{"compound": "Si migration along O-Si⁴⁺-O at the Si(001)/SiO2 interface (model A, around site 18, Si-O-Si angles 144° and 154°)", "method": "r²SCAN (CP2K, on a learned potential's structure)", "migration barrier [eV]": 1.77}
{"compound": "sulfur migrating along Si⁰-Si²⁺-O (entry 58, with 2.36 Å Si-Si bond and 157° Si-O-Si angle) at the model B interface between (001) silicon and SiO2 at a strain of -1.5%", "method": "HSE06 hybrid DFT", "migration barrier [eV]": 3.25}
{"compound": "carbon diffusing via Si⁰–Si³⁺–O at the SiO2/Si(110) interface (model A, entry 62, Si–Si bond length 2.34 Å, Si–O–Si bond angle 150°)", "method": "HSE06 (VASP, on a learned potential's structure)", "migration barrier [eV]": 4.45}
{"compound": "boron migrating across linkage 20 (Si²⁺-O-Si⁴⁺, bond angle of 149 degrees) at the interface between Si(001) and SiO2 (model B, system charge +1)", "method": "r²SCAN (VASP, on a learned potential's structure)", "migration barrier [eV]": 0.8}